At the HSE06@PBE level, nitrogen replacing oxygen (next to 2 Ge and 1 Sn) in GeO4Sn (Cmmm, No. 65) (1 in 16) shows a calculated largest energy gap near the Fermi level of 2.802 eV, a calculated occupied-unoccupied gap of 2.802 eV, a M_tot per cell of 1 μB and a maximum local spin moment of 0.314 μB. According to PBE, the (001) tetragonal Si2W surface (I4/mmm, No. 139) (15.6 Å film) has a surface energy γ of 2.50 J/m². According to PBEsol, a sheet of Se4TaW has a calculated bandgap energy of 0.00 eV. According to WC, MoO6Te (P4mm, No. 99) (remark: doubtful: it includes the strain energy of another functional's geometry) has a ΔEf of -1.38 eV atom⁻¹. At the PBE level, the (100) Pb3STe2 surface (I4/mmm, No. 139) (6.7 Å film) shows a work function φ of 4.29 eV. At the PBE level, a neutral niobium-site vacancy in CHfNNb (P4/mmm, No. 123) (32-atom cell) shows an average outward displacement of the defect's nearest neighbors of 0.046 Å and a largest host-atom relaxation distance of 0.066 Å. According to revPBE, aluminum replacing tin (site 1 of 2) in a sheet of CdO4Sn3 (16.7% Al) (remark: doubtful) has a work function φ of 4.23 eV. At the LDA level, the (10-10) hcp Zn surface (P63/mmc, No. 194) (13.6 Å film) shows a work function φ of 4.35 eV. As measured, Zn (P63/mmc) has a work function of 4.24 eV (average of many determinations). According to PBEsol, B4Co6YZr (P6/mmm, No. 191) (remark: doubtful: it includes the strain energy of another functional's geometry) has an enthalpy of mixing ΔH_mix from the P6/mmm end members YCo3B2 and ZrCo3B2 of 6.303 meV per atom. At the HSE06@PBE level, the (010) ILiOPb surface (C2/m, No. 12) (6.1 Å film) shows a VBM depth below vacuum of 6.34 eV. At the rev-vdW-DF2 level, a neutral indium self-interstitial in In2MgSe4 (R-3m, No. 166) (28-atom cell) shows a largest host-atom relaxation distance of 0.172 Å. At the PBEsol level, a neutral N-on-C antisite in Hf4C3N (Pm-3m) (32-atom cell) shows a DOS within ~0.4 eV of EF of 0.190 states/eV per atom.